[PBEsol ΔSCF on r2SCAN+rVV10 geometries] (101) surface of α-cristobalite SiO2 with a single-silanol density of 4.9 nm⁻², B atom (bonded to 3 Cl, and to O of the surface) of intact adsorbed BCl3, coverage 0.61 per nm² (remark: not checked against measurements): ΔBE(B 1s) vs. gas-phase BCl3 (reference B bonded to 3 Cl) = -1.05 eV
[rev-vdW-DF2] (CH3)2NNH2 on W(110): ΔE_ZPE,ads = 0.06 eV, net Bader charge of the adsorbate = 0.04 e, work function shift on adsorption at 1 adsorbate per 1.14 nm² = -1.41 eV, ω_max of the adsorbate (harmonic) = 3332 cm^-1
[optB88-vdW//r2SCAN+rVV10] Mo native oxide, modeled as a-MoO3 with 4.1 OH/nm², reaction Mo(NtBu)2(NMe2)2 → Mo(NtBu)2(NMe2)* + NMe2* (Mo(NtBu)2(NMe2)2 = bis(tert-butylimido)bis(dimethylamido)molybdenum), 1.46 nm² cell (remark: r2SCAN+rVV10 missed its lab check on barriers; an electron probably moves on adsorption; from a constrained structure, not a true saddle; its electronic state is in doubt; one patch of a glass that a learned potential made; the adsorbed molecule is an ion): activation energy from the adsorbed state = 0.74 eV
[r2SCAN+rVV10] aniline adsorbed on hydroxylated monoclinic HfO2(-111), with 2.3 terminal OH, 2.3 bridging OH and 2.3 H2O per nm², coverage 0.76 per nm², intact: substrate deformation energy E_def,sub = 0.26 eV, distortion energy of the adsorbate, E_dist,ads = 0.04 eV, interaction energy of the strained adsorbate and surface in the distortion/interaction analysis = -1.64 eV, nonlocal dispersion contribution to the adsorption energy = -0.45 eV
[HSE06] 4H-SiC, N substituting for C next to a Si-site vacancy, 4H polytype, charge 0, spin 3/2, on the hexagonal site of C and the quasi-cubic site of Si, about Cs symmetry, nucleus: C with 4 Si at 1.88 to 1.90 Å, 2.92 Å from the atom with the most spin, mean of 3 alike (remark: a state with opposed spins is lower; not HSE06's ground state): ¹³C hyperfine A-tensor eigenvalue closest to zero = 5.36 MHz, ¹³C hyperfine principal value A2 (intermediate in magnitude) = 5.45 MHz, A(¹³C) principal value (largest in magnitude) = 10.3 MHz, core-polarization correction to the ¹³C Fermi-contact hyperfine coupling = -1.56 MHz
[r2SCAN] MoSi2 (I4/mmm), Cu diffusion via vacancies, on Mo's site, paired with a vacancy of Mo: μ(Cu) at the transition state = 0.0 μB, relaxation volume ΔV_rel at the transition state = 8.4 Å³, closest Cu-Si contact in the saddle-point configuration = 2.42 Å, closest Cu-Mo contact in the saddle-point configuration = 2.97 Å
[HSE06 on r2SCAN geometries] InGaZnO4 in the amorphous phase, In atom (bonded to 5 O; 3.83 Å from the defect) at interstitial H (charge -1; as a hydroxyl; nearest metals Zn at 2.4 Å, Ga at 2.4 Å, Zn at 2.7 Å, In at 3.1 Å and In at 3.3 Å) (remark: such values missed their lab check, which had only other elements; a learned potential made the glass; metals trap two of the electrons, and in HSE06 such forms are almost never as stable as charge +1; includes a lasting rearrangement of the glass; the sign means little, as η is near 1): ¹¹⁵In NMR quadrupolar coupling parameter C_Q = 128 MHz
[binary-encounter-Bethe (BEB) theory on Hartree-Fock orbitals with an ωB97M-V threshold] gaseous AlMe2(OiPr), name: isopropoxodimethylaluminium (DMAI) (remark: not checked against measurements): Maxwellian-averaged ionization rate coefficient at an electron temperature of 2 eV = 3e-16 m³/s, Maxwellian-averaged ionization rate coefficient at an electron temperature of 3 eV = 2.8e-15 m³/s, Maxwellian-averaged ionization rate coefficient at an electron temperature of 5 eV = 2e-14 m³/s, Maxwellian-averaged ionization rate coefficient at an electron temperature of 10 eV = 1.2e-13 m³/s
[HSE06+rVV10 on r2SCAN+rVV10 geometries] single Nb atom on freestanding monolayer h-BN with a tetravacancy (one N and its three nearest neighbours missing) (remark: the same calculation in r2SCAN+rVV10 missed its lab check): E_ads at the most favorable site, referenced to the isolated atom, positive for binding = 12.79 eV, most favourable site energy, adatom on the perfect sheet taken as zero = -11.87 eV
[rev-vdW-DF2] ZnI2 on Mo(110) (remark: this method missed its lab check; a bond is so stretched that an adsorbate may be little more than its pieces; some starts fell apart, so it may be short-lived): Ead (negative = bound) = -3.74 eV, E_form (ref. Zn(s), HI(g), H2(g)) = -5.03 eV
[LAK on r2SCAN geometries] amorphous In-Ga-Zn oxide (In:Ga:Zn = 10:1:1), O atom (bonded to 4 In; 2.52 Å from the defect) at interstitial H (charge +1; as a hydroxyl; nearest metals In at 2.5 Å, In at 2.7 Å, Zn at 2.7 Å, In at 2.9 Å and In at 3.1 Å) (remark: such values missed their lab check; a learned potential made the glass): NQCC C_Q for ¹⁷O = 1.54 MHz
[LC-ωPBE-D3(BJ)/SMD//B3LYP-D4] aqueous cleavage of the Si-O bond of Si(OSiH3)2(SiH3)-OSiH3 (a cluster model of silicon's native oxide) by HF, 3 further explicit waters, etchant at 1 mol/L, associative path (remark: this method missed its lab check; the change with temperature is unreliable): per-bond log10 TST rate (rate in s⁻¹) for 1 M etchant at T = 80 °C = 2.2
[CCSD(T)//PBE0-D3(BJ)] gas-phase reaction TeHF → TeH + F (remark: spin-orbit coupling is treated only roughly): bond strength as the dissociation enthalpy at T = 298 K = 325.9 kJ/mol
[r2SCAN] amorphous In-Zn mixed oxide with a molar In-to-Zn ratio of 1:3, Zn atom (bonded to 5 O; 2.51 Å from the defect) at interstitial H (charge +1; as a hydroxyl; nearest metals Zn at 2.3 Å, Zn at 2.4 Å, Zn at 2.5 Å, Zn at 2.6 Å and Zn at 2.7 Å) (remark: such values missed their lab check; a learned potential made the glass): C_Q(⁶⁷Zn) = 16.0 MHz, EFG asymmetry parameter η = 0.23
[r2SCAN] O at the Σ11 (113)[1-10] symmetric tilt grain boundary in fcc Ir, substituting for Ir, 1.17 solute atoms per nm²: minimum O-Ir distance = 1.92 Å, oxygen solute charge by Bader partitioning = -0.82 e, expansion normal to the boundary relative to the clean boundary = -0.02 Å
[HISS] beta-Si3N4, Hg substituting for Si, net spin 2 μB at charge 0 and 1 μB at charge -1 (remark: such values missed their lab check): vertical transition energy for radiative electron capture, initial charge state 0 = 4.53 eV, E_opt (vertical), electron photoionization to the conduction band from charge -1 = 6.04 eV, vertical emission energy for radiative hole capture at charge state -1 = 0.59 eV, vertical photoionisation energy for hole release from charge state 0 = 2.10 eV